At the DFT-r2SCAN level, zirconium dissolved at low concentration in hexagonal tantalum disilicide (remark: it replaces Ta) shows an enthalpy of solution at saturation of 0.52 eV, a volume change of 5.5 Å³ per solute atom and an E_bind of the solute with its most strongly bound neighboring vacancy of 0.01 eV.
At the DFT-r2SCAN level, the neutral point defect V_{O} in barium digermanate (Cmce) (Wyckoff position 8f (0, -0.01, 0.24), in the O-rich limit) shows a formation energy of the unrelaxed defect of 4.04 eV and a change in net magnetic moment of 0.0 μB.